## delta-WN(11-20) surface (space group P-6m2), 10.0 Å film
DFT (PBEsol) results
work function: 4.53 eV
experimental value: WN (phase not stated): work function = 5 eV

## Ag3Cu3AlSn (space group Pm), zinc substituting for copper (Zn_Cu) (site 1 of 3), 1 in 12
DFT (PBE) results
ΔE_sub: -0.17 eV